DFT-LDA gives a neutral Ga vacancy in Ba2GaBi5 (I4mm) (32-atom cell, from the pure elements) (remark: doubtful: it includes the strain energy of another functional's geometry) an E<sub>form</sub> of 0.3 eV.

PET-OMAD-S (machine-learned potential) gives a neutral H interstitial in Zr3Ru2Si4 (C2/m) (27-atom cell, from the pure elements) an E<sub>form</sub> of 0.0 eV.

r2SCAN+SOC predicts that a neutral N vacancy (next to 3 Hf, 1 Sc and 2 Zr) in ScHf2ZrN4 (P2/m) (32-atom cell, from the pure elements) (remark: doubtful: it includes the strain energy of another functional's geometry) has an E<sub>form</sub> of 3.8 eV.

HSE06+D3(BJ) predicts that the point defect V<sub>S</sub><sup>×</sup> (site 1 of 4) in ordered In<sub>0.25</sub>Ga<sub>0.75</sub>S (No. 160) (32-site supercell, all Δμ = 0 relative to the elemental phases) (remark: doubtful: it includes the strain energy of another functional's geometry) has an E<sub>form</sub> of 3.9 eV.

HSE06 hybrid DFT predicts that the point defect V<sub>S</sub><sup>×</sup> (next to 2 Pt and 1 S) in PdPtS<sub>4</sub> (No. 14) (24-site supercell, all Δμ = 0 relative to the elemental phases) (remark: doubtful: it includes the strain energy of another functional's geometry) has an E<sub>form</sub> of 3.1 eV.

PET-OMat-S+D3(BJ) (machine-learned potential) gives the point defect V<sub>N</sub><sup>×</sup> (next to 1 In, 1 Sc and 4 Y) in ordered YSc<sub>0.5</sub>In<sub>0.5</sub>N<sub>2</sub> (No. 65) (32-site supercell, all Δμ = 0 relative to the elemental phases) an E<sub>form</sub> of 2.9 eV.

DFT (PBEsol) gives the point defect V<sub>Al</sub><sup>×</sup> (next to 2 Al, 4 B and 8 Ru) in Al<sub>3</sub>Ru<sub>4</sub>B<sub>2</sub> (No. 123) (36-site supercell, all Δμ = 0 relative to the elemental phases) an E<sub>form</sub> of 2.6 eV.

DFT (PBEsol) gives the point defect V<sub>As</sub><sup>×</sup> (next to 4 B) in InB<sub>5</sub>P<sub>3</sub>As<sub>3</sub> (No. 8) (36-site supercell, all Δμ = 0 relative to the elemental phases) an E<sub>form</sub> of 4.0 eV.

DFT (PBEsol) gives the point defect V<sub>Rb</sub><sup>×</sup> in hcp rubidium (No. 194) (36-site supercell, all Δμ = 0 relative to the elemental phases) an E<sub>form</sub> of 0.3 eV. Experiment gives Rb (Im-3m) a vacancy formation energy of 0.27 eV.

MACE-MPA-0 (machine-learned potential) gives the point defect V<sub>P</sub><sup>×</sup> (site 1 of 4) in ordered Ta<sub>0.75</sub>Nb<sub>0.25</sub>P (No. 25) (32-site supercell, all Δμ = 0 relative to the elemental phases) an E<sub>form</sub> of 3.4 eV.

r2SCAN meta-GGA predicts that the point defect Zn<sub>Co</sub><sup>×</sup> (site 1 of 2) in ZnCo<sub>2</sub>Y (No. 160) (32-site supercell, all Δμ = 0 relative to the elemental phases) has an E<sub>form</sub> of 0.3 eV.

DFT (PBEsol) gives a neutral Ge-on-S antisite (site 4 of 4) in KLaGeS4 (P21) (28-atom cell, from the pure elements) an E<sub>form</sub> of 3.5 eV.